Computed values

r²SCAN, against HSE06's band edges predicts that substitutional vanadium on the Zn site in Zn$_{3}$BeSe$_{4}$ (P-43m) has a defect's donor level, below the conduction-band bottom of 1.56 eV and a depth of V's deepest level of 1.42 eV.

r²SCANh predicts that Ga24Al7SbN32 (P1) (no spin) has a density of 5.61 g/cm³.

r²SCAN+D4 gives the (0001) face of Ge$_{5}$Te$_{6}$ (R-3m) a surface energy of 0.15 J/m².

r²SCAN+rVV10 predicts that Heusler YAg$_{2}$In has a formation energy of -0.42 eV per atom.

DFT-HSE06 gives SrTe2 (I4/mcm) a theoretical least direct gap of 2.07 eV.

r²SCAN+rVV10 gives CuSbS3 (P21/c) a bulk modulus of 32 GPa.

rev-vdW-DF2 predicts that Bi$_{4}$Sb$_{2}$Te$_{3}$ (P-3m1) has a theoretical band gap of 0.25 eV.

the study of doping limits (r²SCAN, against HSE06's band edges) gives full-Heusler Ru$_{2}$TiSn a n-type doping limit below the conduction-band bottom of 0.20 eV and a p-type doping limit above the valence-band top of -1.80 eV.

DFT-r2SCAN predicts that NdIr$_{3}$Si$_{2}$ (Imma) (remark: 4f moments left out) has a magnetic moment of 0.00 μB per atom.

r²SCAN+rVV10 gives Sc$_{5}$Ni$_{4}$Ge$_{6}$ (Immm) a volume of 16.0 Å³ per atom.

DFT-HSE06 predicts that ScVO3 (Pnma) has a theoretical least direct gap of 2.73 eV.

DFT-r2SCAN predicts that the (10-11) face of Hf$_{3}$Co$_{8}$Cu (R3m) has a surface energy of 2.42 J/m².

DFT-r2SCAN predicts that ScGa (Pm-3m) has a shear modulus of 36 GPa and a Young's modulus of 94 GPa.

RPBE predicts that the (001) face of FeCoP (Pnma) (slab: large) has an adsorption energy of H by RPBE of -0.177 eV.

HSE06+D3 predicts that SbB31N32 (Imm2) has a formation energy of -1.15 eV per atom.

DFT-r2SCAN gives ZrMnGe (Pnma) a shear modulus of 86 GPa and a Young's modulus of 208 GPa.

DFT-r2SCAN gives the (111) face of antiperovskite Mn$_{3}$ZnN a work function of 4.61 eV.

DFT-r2SCAN gives Er$_{4}$S$_{3}$ (R-3m) (remark: 4f moments left out) a magnetic moment of 0.00 μB per atom.

DFT-r2SCAN gives ScNi3Ge2 (C2/m) (remark: the magnetic order is undecided) a largest atomic moment of 0.23 μB, a magnetisation of 0.04 T, a size of the spin polarisation at Fermi level of 5 % and a lead of parallel spins over the best other order of 0.0 meV per magnetic atom.

DFT-r2SCAN predicts that Sr2Ag5Sn3 (Ibam) has a density of 7.14 g/cm³, an energy above competing phases of 45 meV/atom, a cohesive energy of 3.09 eV/atom and a states at Fermi level of 0.36 per eV per atom.

DFT-HSE06 predicts that CuPS (Pnma) has a formation energy of -0.31 eV per atom.

DFT-r2SCAN predicts that BiScSe$_{3}$ (Pnma) has a mean surface energy of the equilibrium shape of 0.22 J/m², a share of the equilibrium shape on its main form of face of 60 %, a flatness of the equilibrium shape of 2.87, an elongation of the equilibrium shape of 1.16, a sphericity of the equilibrium shape of 0.73 and a formation energy of a 5 nm particle of -1.122 eV per atom.

DFT-r2SCAN gives Pb2MgUO6 (#14) a magnetic moment of 0.00 μB per atom.

G0W0 from r²SCAN gives Sr$_{2}$MgTeO$_{6}$ (C2/m) a theoretical excess of the least direct gap over the band gap by G0W0, before the exciton of 0.00 eV.

DFT-r2SCAN gives Ti$_{2}$TaMo$_{2}$ (R-3m) a volume of 16.4 Å³ per atom.

r²SCAN+U, scaled to measurement gives layered perovskite dipotassium tetrafluorozincate an energy of Mn²⁺'s emission from r2SCAN+U of 1.99 eV.

DFT-r2SCAN gives the (001) face of LiCu$_{2}$O$_{2}$ (Pnma) an ionization energy of 3.99 eV.

DFT-r2SCAN gives InGaTe (P3m1) a volume of 27.5 Å³ per atom.

DFT-r2SCAN gives Cs2SmF5 (Pnma) (remark: 4f moments left out) a magnetic moment of 0.00 μB per atom.

DFT-r2SCAN gives the (111) surface of CoPd6Cu (Fm-3m) a surface energy of 1.52 J/m².

r²SCAN+rVV10 predicts that Nb$_{2}$B$_{3}$ (Cmcm) has a formation energy of -0.83 eV per atom.

r²SCAN+rVV10 gives ZrRhCu$_{2}$ (I4/mmm) a bulk modulus of 177 GPa.